Calculations on Al(CH2CHCH2)Cl2* dissociation to Al(CH2CHCH2)Cl* + Cl* on the RhAl(110) surface exposing both Al and Rh with r2SCAN+rVV10//rev-vdW-DF2 (remark: this method puts whole depositions too far uphill) yield a surface reaction energy ΔE, each adsorbate in its own cell of -0.08 eV.
With r2SCAN meta-GGA, we obtain for amorphous InGaZnO4 (quenching rate = 270 K/ps) containing one interstitial O2 molecule (void-adjacent site where it sits as triplet O2 in charge state 0, neither O bonded to a metal) (remark: a learned potential made the glass; not checked against measurements, and a related check on crystals missed; one site in one model; includes a lasting rearrangement of the glass) a correlation energy U of 0.15 eV.
Calculations on the reaction WF6* + Si* → WF5* + SiF* on the W(110) surface with harmonic transition-state theory on r2SCAN+rVV10//rev-vdW-DF2 (remark: the same calculation in rev-vdW-DF2 missed its lab check on barriers) yield a log10(k_rev/s⁻¹) at 300 °C, per site at unit coverages of -14.4.
Calculations on the etch step (*Ge)GeCl3 + *Ge-Cl → *Ge-*Ge + GeCl4(g), where the two that stay were already bonded before the step (GeCl4 leaving, with a neighbour's Cl; once the site has reacted with 2 HCl) on Ge(100)-(2×1), with one Cl on each dimer atom (1.28 nm² cell) with rev-vdW-DF2//r2SCAN+rVV10 (remark: not checked against measurements; includes the strain of a crowded layer) yield a surface reaction energy before product desorption of 0.56 eV.
With a mean-field microkinetic model on r2SCAN+rVV10//rev-vdW-DF2 (worse than guessing on published processes), we obtain for thermal ALD of Rh on Rh(111) from [RhCl(CO)2]2, then AlH3(N(CH3)3) (doses: 10 Pa for 2 s then 100 Pa for 10 s, with 5 s purges) (remark: this model missed its lab check; the model has no sink for the precursor's carbon, so any that stays limits growth; some by-products' volatility is assumed; saturation is unsure, as dense layers rebuild the surface; the slab's lower magnetic state isn't used; growth, off the film's composition, with solid RhAl favoured; the co-reactant alone keeps depositing its own metal; the outcome rests on a by-product's vapour pressure, which is very unsure) a net Rh deposition per ALD cycle at 300 °C of 14 atoms/nm².
With rev-vdW-DF2, we obtain for cleavage of hydrogen from surface-bound CH3, with CH2 and H both staying adsorbed, on Al3Ti(110) terminated by aluminum (remark: this method missed its lab check) an activation energy (E_a) relative to the adsorbed reactant state of 0.98 eV.
Calculations on O vacancy decorated with 2 H atoms near the amorphous Al2O3/amorphous InGaZn4O7 interface (depth in a-InGaZn4O7 = 1.0 Å, relative to interface 1) with HSE06 hybrid DFT (remark: one site in one model; one charge is only metastable; the glass itself may hold the carrier; this method missed its lab check) yield an E(+2/0) − E_V, with E_V of amorphous InGaZn4O7 of 3.05 eV.
Calculations on CH2NH* dissociation to CH2N* + H* on the Al3Sc(111) surface exposing both Al and Sc with RPBE//rev-vdW-DF2 yield an activation energy (E_a) relative to the adsorbed reactant state of 1.39 eV and a transition-state energy relative to the gas-phase reactant of 0.09 eV.
With ωB97M-V/SMD//B3LYP-D4, we obtain for the aqueous reaction HF + Si(NH2)3(NHSi(NH2)3) → SiF(NH2)3 + Si(NH2)4 (undissociated molecules at 1 mol/L in pure water, no explicit solvent) (remark: checked against only a few measurements; the continuum hydrates HF too weakly) a change in Gibbs energy on reaction at 25 °C of -89.8 kJ/mol and a reaction energy (electronic, no ZPE or thermal corrections) of -75.9 kJ/mol.
With B3LYP-D4/C-PCM, we obtain for cleavage of the Si–C bond in SiF3-CH3, a molecular model of low-k organosilicate glass, by the OH⁻ ion in water (plus 6 explicit H2O, etchant conc. 1 M, proceeding associatively) (remark: this method missed its lab check) a Gibbs free energy rise ΔG (25 °C, between the two barrier-defining points of ωB97M-V) of 157.8 kJ/mol.
Calculations on a C atom (bonded to 3 H and N; one of 3 alike) of intact adsorbed NMe3 on bare CoSi2(111), ending in a Si-Co-Si trilayer (coverage 0.91 per nm²) with PBEsol ΔSCF on r2SCAN+rVV10 geometries (remark: not checked against measurements) yield a core-level C 1s binding-energy shift (relative to C bonded to 3 H and N in gaseous NMe3, after adding the adsorbate-free surface's work function) of -0.30 eV.
Calculations on the removal of one surface atom as Al(g) on (110)-oriented aluminum with a clean surface (in-plane supercell area: 0.90 nm2) with rev-vdW-DF2//r2SCAN+rVV10 (remark: not checked against measurements; an upper bound) yield an energy cost of removal at the easiest site found, with any ligands abstracted from the surface of 3.48 eV.
With LAK on r2SCAN geometries, we obtain for an O atom (bonded to 3 In and 1 Ga; 1.94 Å from the defect) at interstitial H (charge -1; as a hydroxyl; nearest metals Ga at 2.3 Å, Ga at 2.4 Å, Ga at 2.5 Å, In at 2.5 Å and In at 2.8 Å) in amorphous InGaZnO_x (In/Ga/Zn molar ratio 2/3/1) (remark: such values missed their lab check; a learned potential made the glass; it may ionize in a larger cell; metals trap two of the electrons, and in HSE06 such forms are almost never as stable as charge +1) a ¹⁷O quadrupolar coupling constant C_Q of -2.80 MHz.
With transition-state theory on r2SCAN+rVV10, we obtain for the reaction B-O + NH3 → B-NH2 + H-O of one molecule with one B-O bond in borosilicate glass with four B to 15 Si (modelled as Si30B8O72) (at one 1.36 Å bond picked for a low transition state, with the attacked B bonded to 3 O, and the leaving O to 1 B and 1 Si at an angle of 141° to the bond) (remark: not checked against measurements; the glass is a bond-switching model; may be several orders of magnitude too high; no tunnelling or back reaction) a decadic logarithm of the rate coefficient in s⁻¹ for a molecule in the site neighbouring the bond at 25 °C of -8.0 and a log₁₀ k_eff (effective rate per bond in s⁻¹, equilibrium with 1 bar gas, 25 °C) of -8.0.
Calculations on the reaction Br(g) → Br(surface) on bare Ru(0001) following bromine adsorption, 11.9 × 10¹⁴ cm⁻² Br added (in-plane supercell area: 0.76 nm2) with RPBE//r2SCAN+rVV10 (remark: r2SCAN+rVV10 missed its lab check; a rebuilt layer, which a real surface needn't reach) yield a ΔE_r averaged over coverage from 0 to this value of -2.00 eV.
Calculations on the Ruddlesden–Popper (RP) compound Sr3Ti2O7 ((001) film at +3% biaxial strain, space group Cmc21, the ideal Ruddlesden-Popper cell's axes a ≤ b) with r2SCAN+rVV10 (remark: not checked against measurements) yield an average Ti polar off-centering along a of 0.110 Å, a mean polar displacement Δ_Ti along b of 0.110 Å and a mean polar displacement Δ_Ti along c of 0.000 Å.